Computed values

HSE03 gives neutral interstitial vanadium in trigonal VMnRbBr₆ (P312) (calculated in a cell of 27 atoms) a net spin moment of the cell of 26 μB and a largest spin moment on one atom of 4.630 μB.